Computed values

formula, symmetry, method, result
cubic ScNi₅, "F-43m, no. 216", r²SCAN, crystal density 7.70 g/cm³; formation energy with respect to competing phases 41 meV/atom; cohesive energy Ec 4.76 eV per atom; electronic DOS g(EF) 1.07 per eV per atom
orthorhombic SrNi₂Ga₂, "Fddd, no. 70", r²SCAN, crystal density 6.13 g/cm³; formation energy with respect to competing phases 30 meV/atom; cohesive energy Ec 3.77 eV per atom; electronic DOS g(EF) 0.52 per eV per atom
hexagonal Ba₃Ti₃O₆(BO₃)₂, "P-62m, no. 189", r²SCAN, crystal density 4.99 g/cm³; formation energy with respect to competing phases 14 meV/atom; cohesive energy Ec 6.55 eV per atom
tetragonal ordered Cd₀.₂Zn₀.₈Se, "I-4m2, no. 119", r2SCAN+rVV10, crystal density 5.43 g/cm³; formation energy with respect to competing phases 9 meV/atom; cohesive energy Ec 2.96 eV per atom